{"compound": "trigonal TeS₂ (tellurium disulfide)", "space_group": "#164", "method": "DFT-HSE06", "theoretical Eg (monolayer) [eV]": 1.06}
{"compound": "MgNi2O4", "space_group": "I41/a", "system": "(101) surface, ending in 2 O over Mg, from the bulk band edges", "method": "DFT-HSE06", "ionization energy [eV]": 7.06}
{"compound": "α-quartz silicon(IV) oxide", "space_group": "#154", "system": "pair made of potassium in an interstitial position and a magnesium-for-silicon substitution", "method": "PBE0", "remark": "the host may rearrange around Mg_Si–K_i(+1); Mg_Si–K_i(+1) may not be converged; the host may rearrange around Mg_Si(0)", "complex binding energy (Mg_Si[0] + Kᵢ[1+] -> (Mg_Si-Kᵢ)[1+], isolated defects minus complex) [eV]": 1.91}
{"compound": "(10-2)-oriented K₂Fe(SO₄)₂·6H₂O Tutton salt surface", "system": "top layer a half layer of H, then a half layer of H and H", "method": "r²SCAN+U", "theoretical Eg,surf [eV]": 3.35}
{"compound": "(001)-oriented orthorhombic HfFeSi surface", "space_group": "#62", "system": "top layer Hf, then Si", "method": "DFT-r2SCAN", "site-projected magnetic moment of the outermost Fe atoms [μ_B]": 2.61}
{"compound": "tetragonal K₂SrP₄O₁₂", "space_group": "#82", "system": "lithium-for-strontium substitution", "method": "DFT-HSE06", "remark": "further charges may be stable", "(0/1-) defect level above the top of the valence band [eV]": 0.90, "(0/1-) defect level below the bottom of the conduction band [eV]": 6.75}
{"compound": "elemental silicon-I", "system": "nitrogen in an interstitial position", "method": "DFT-HSE06", "remark": "shallow levels aren't counted", "highest thermodynamically stable charge state [e]": 1, "min. stable charge state [e]": -1}
{"compound": "hexagonal HfS₂ (hafnium(IV) sulfide)", "space_group": "#194", "system": "lithium in an interstitial position, in the growth regime where the defect forms most readily", "method": "r²SCAN+rVV10 with HSE06 band edges", "energy of formation for net charge +1 with the electron chemical potential at the VBM [eV]": -1.65, "energy of formation for net charge 0 with the electron chemical potential at the VBM [eV]": 0.20}
{"compound": "PdIn", "space_group": "Pm-3m", "system": "(100) surface, ending in half a plane of Pd over In", "method": "DFT-r2SCAN", "γ_surf [J/m²]": 1.28}
{"compound": "CrTa2Se6", "space_group": "C2/m", "system": "(20-1) surface, ending in 3 Se over CrTa2", "method": "r²SCAN+rVV10", "Δz of surface Se (positive away from the slab center) [Å]": 0.00}
{"compound": "tetragonal Cu₂CdSnTe₄", "space_group": "#121", "system": "neutral cadmium-site vacancy, in the cadmium-rich limit", "method": "r²SCAN+rVV10", "formation energy before geometry optimization [eV]": 1.72, "net magnetic moment change Δμ [μ_B]": 0.0}
{"compound": "monoclinic NaErO₂", "space_group": "#15", "system": "magnesium-for-sodium substitution, 4e (0, 0.82, 0.25)", "method": "r²SCAN with HSE06 band edges", "remark": "further charges may be stable", "zero-phonon line for hole capture in charge state 0 [eV]": 5.35, "relaxation energy for hole capture in charge state 0 [eV]": 0.89, "avg. phonon energy (h⁺ capture at q = 0) [meV]": 52, "lower bound on the HR factor for hole capture at charge 0": 16.9, "classical hole capture barrier from the configuration coordinate diagram (initial charge 0) [eV]": 5.63, "PL peak position for radiative hole capture by the 0 charge state [eV]": 4.46}
{"compound": "(11-20)-oriented rhombohedral Zn₃GaAlSe₆ surface", "space_group": "#146", "system": "top layer Se (out of Zn₂Se₃), then Zn, from the bulk band edges", "method": "DFT-r2SCAN", "electron affinity (EA) [eV]": 3.93}
{"compound": "monoclinic Ba₂Hf₃O₈", "space_group": "#12", "system": "oxygen-site vacancy, Wyckoff position 8j (0.09, 0.22, 0.89)", "method": "DFT-HSE06", "(2+/1+) defect level above the top of the valence band [eV]": 3.41, "(2+/1+) defect level below the bottom of the conduction band [eV]": 2.29, "(1+/0) defect level above the top of the valence band [eV]": 4.42, "(1+/0) defect level below the bottom of the conduction band [eV]": 1.28, "(0/1-) defect level above the top of the valence band [eV]": 5.54, "(0/1-) defect level below the bottom of the conduction band [eV]": 0.16}
{"compound": "monoclinic Y₂ZnO₄", "space_group": "#12", "system": "hydrogen in an interstitial position, in the growth regime where the defect forms most readily", "method": "r²SCAN with HSE06 band edges", "E_form (EF at midgap) [eV]": 0.52}
{"compound": "(0001)-oriented trigonal ZrTiInN surface", "space_group": "#164", "system": "top layer Ti, then N and, on the other side, top layer In, then Zr", "method": "DFT-r2SCAN", "mean specific surface energy [J/m²]": 1.93, "mean direction-averaged surface stress (tensile positive) [N/m]": 2.4}